First-principles data

wurtzite BAs (P63mc)
functional: HSE
calculated band gap: 1.77 eV
observed: BAs (F-43m): band gap 1.8 eV (approximate value)

ThCr2Si2-type GdIr2Si2
functional: HSE
volume: 16.5 Å³ per atom

Ca2TeH2 (I4/mmm)
functional: PET-MAD-S 1.6 (machine-learned potential)
shear modulus (Hill average): 32.00 GPa
Young's modulus (Hill average): 76.69 GPa
elastic constant C11: 124.3 GPa
elastic constant C12: 2.11 GPa
elastic constant C13: 17.77 GPa
elastic constant C33: 66.67 GPa

MgGaAlSe2STe (P1)
functional: PET-OMAD-S+D3(BJ) (machine-learned potential)
bulk modulus: 40 GPa

Mg3Zn2Se5 (I-4m2)
functional: vdW-DF-cx
mean electron mass: 0.15 electron masses

Sc2ZrN2 (R-3m)
functional: vdW-DF3-opt2
volume: 14.3 Å³ per atom

MgSnO3 (Pnma), lattice fixed to that of CdSnO3
functional: SevenNet-l3i5 (machine-learned potential)
lowest optical phonon at the zone centre (negative if imaginary): -114.9 cm⁻¹

Mg2Zn3Se2Te3 (R3m)
functional: r²SCAN
lowest optical phonon at the zone centre (negative if imaginary): 29.34 cm⁻¹
mean lattice thermal conductivity at 300 K: 7.481 W/(m K)
lattice thermal conductivity across the c axis at 300 K: 8.576 W/(m K)
mean lattice thermal conductivity at 300 K with a single isotope of each element: 7.782 W/(m K)

Ba2ZrFeO6 (Fm-3m)
functional: SCAN
remark: doubtful
volume: 13.0 Å³ per atom

Ti4CdC2P (P-6m2), on the lattice of Ti4InC2P
functional: r²SCAN
resistivity at 300 K: 29.0 μΩ cm

Al5As3Sb2 (Imm2)
functional: GGA-PBEsol
longitudinal speed of sound in a polycrystal: 5.249 km/s
transverse speed of sound in a polycrystal: 2.951 km/s
elastic Debye temperature: 333.4 K

HfPtZn (Cmcm)
functional: HSE
calculated band gap: 0.00 eV

P2Te5 (C2/m)
functional: rVV10
energy of formation: 0.14 eV per atom

Pb2Ca2IBr7 (Cm)
functional: r2SCAN+D3(BJ)
density: 4.621 g/cm³
mean distance to the nearest neighbour: 2.944 Å
lattice constant a: 12.89 Å
lattice constant b: 8.673 Å
lattice constant c: 9.946 Å
β of the conventional cell: 130.3 °

MnVCo6Ga4 (C2/m)
functional: PBEsol+SOC
density of states within about 0.4 eV of the Fermi level: 0.670 states/eV per atom
largest spin moment on one atom: 2.973 μB
largest orbital moment on one atom, in size: 0.021 μB

RuCuGa (P4/nmm)
functional: GGA-PBEsol
elastic constant C33: 196.3 GPa
elastic constant C44: 102.5 GPa
Poisson's ratio (Hill average): 0.318
longitudinal speed of sound in a polycrystal: 5.353 km/s
transverse speed of sound in a polycrystal: 2.765 km/s
elastic Debye temperature: 392.6 K